Al(C$_{2}$H$_{5}$)F$_{2}$(ads) → Al(C$_{2}$H$_{5}$)F(ads) + F(ads) on CoAl(110) with mixed Al/Co termination
functional: RPBE//rev-vdW-DF2
remark: this method puts whole depositions too far uphill
energy change of the surface reaction, each species adsorbed on its own: 0.60 eV

reaction Ru(CH3NC(CH3)NCH2)(Me-amd)(CO)2* → Ru(Me-amd)(CO)2* + CH3NC(CH3)NCH2* on Ru(10-15), Me-amd: N,N'-dimethylacetamidinate
functional: optB88-vdW//rev-vdW-DF2
remark: this method puts whole depositions too far uphill
energy change of the surface reaction, each species adsorbed on its own: -1.42 eV

amorphous Si3N4 with 4.3 NH2 and 4.3 NH per nm², reaction iPrOH → OiPr* + H* (by O-H scission, opening one of the surface's Si-N bonds; iPrOH = isopropanol), 1.16 nm² cell
functional: rev-vdW-DF2//r²SCAN+rVV10
remark: not checked against measurements; its edge-sharing tetrahedra may be unusually reactive; one patch of a glass that a learned potential made; the slab has a lower form
E(adsorbed products) − E(separated reactants): -1.02 eV

SiCl$_{2}$OC(CH$_{3}$)(CHC(CH$_{3}$)(O))(ads) → acac(ads) + SiCl$_{2}$(ads) on CoSi(100) (Co/Si-terminated), acac: acetylacetonate
functional: RPBE//rev-vdW-DF2
remark: not checked against measurements
energy change of the surface reaction, each species adsorbed on its own: 0.70 eV